{"formula": "Ga2SSe", "sg": "R3m", "case": "nanosheet, 2 layers thick", "xc": "rev-vdW-DF2", "conduction-band effective mass [m0]": 0.18}
{"formula": "STe3W2", "sg": "Cm", "xc": "LDA", "conduction-band effective mass [m0]": 0.50}
{"formula": "magnesium aluminum selenide MgAl2Se4", "sg": "R-3m", "case": "nanosheet, 2 layers thick", "xc": "HSE03+SOC", "conduction-band effective mass [m0]": 0.17}
{"formula": "cadmium magnesium zinc telluride Cd2MgZn5Te8", "sg": "Cm", "xc": "optB88-vdW", "conduction-band effective mass [m0]": 0.08}
{"formula": "Li6S2Se", "sg": "I4/mmm", "xc": "LDA", "remark": "doubtful", "conduction-band effective mass [m0]": 0.39}
{"formula": "InAl5P2BiAs3", "sg": "P1", "xc": "PBEsol", "remark": "doubtful", "conduction-band effective mass [m0]": 0.33}
{"formula": "radium calcium tungsten oxide Ra2CaWO6", "sg": "Fm-3m", "xc": "MS0", "conduction-band effective mass [m0]": 0.83}
{"formula": "NbSe2Br2", "sg": "C2/m", "case": "sheet, 2 layers", "xc": "LDA", "conduction-band effective mass [m0]": 1.14}